DFT results

Ruddlesden-Popper Ba₂ZrO₄ (001) surface by r2SCAN meta-GGA -> r²SCAN adsorption energy E_ads of molecularly adsorbed H₂ -0.12 eV
Fe₈Ga (110) surface (No. 139) by r2SCAN meta-GGA -> r²SCAN adsorption energy E_ads of molecularly adsorbed H₂ -0.35 eV
Hf3CN2 (Immm), (010) surface by r2SCAN meta-GGA -> r²SCAN adsorption energy E_ads of molecularly adsorbed H₂ -0.13 eV
HfSnO4 (P2/c), (010) surface by r2SCAN meta-GGA -> r²SCAN adsorption energy E_ads of molecularly adsorbed H₂ -0.10 eV
Y5Ge3 (P63/mcm), (0001) surface by r2SCAN meta-GGA -> r²SCAN adsorption energy E_ads of molecularly adsorbed H₂ -0.14 eV
BaCu₃O₄ (001) surface (No. 65) by r2SCAN meta-GGA -> r²SCAN adsorption energy E_ads of molecularly adsorbed H₂ -0.08 eV
Zr₇N₈ (100) surface (No. 225) by r2SCAN meta-GGA -> r²SCAN adsorption energy E_ads of molecularly adsorbed H₂ -0.14 eV
Mg₂HgCdSe₄ (102) surface (No. 121) by r2SCAN meta-GGA -> r²SCAN adsorption energy E_ads of molecularly adsorbed H₂ -0.12 eV
SrCu₄As₂ (10-17) surface (No. 166) by r2SCAN meta-GGA -> r²SCAN adsorption energy E_ads of molecularly adsorbed H₂ -0.10 eV
ZrFeSi (101) surface (No. 62) by r2SCAN meta-GGA -> r²SCAN adsorption energy E_ads of molecularly adsorbed H₂ -0.35 eV
Cu₂MgSiS₄ (110) surface (No. 31) by r2SCAN meta-GGA -> r²SCAN adsorption energy E_ads of molecularly adsorbed H₂ -0.12 eV
hexagonal gadolinium indate (11-20) surface by r2SCAN meta-GGA -> r²SCAN adsorption energy E_ads of molecularly adsorbed H₂ -0.14 eV
Y₄ZrN₅ (001) surface (No. 139) by r2SCAN meta-GGA -> r²SCAN adsorption energy E_ads of molecularly adsorbed H₂ -0.07 eV
In₃GaO₆ (21-34) surface (No. 148) by r2SCAN meta-GGA -> r²SCAN adsorption energy E_ads of molecularly adsorbed H₂ -0.10 eV
Sc₄ZrN₅ (010) surface (No. 71) by r2SCAN meta-GGA -> r²SCAN adsorption energy E_ads of molecularly adsorbed H₂ -0.10 eV
alpha-strontium aluminate (10-1) surface by r2SCAN meta-GGA -> r²SCAN adsorption energy E_ads of molecularly adsorbed H₂ -0.12 eV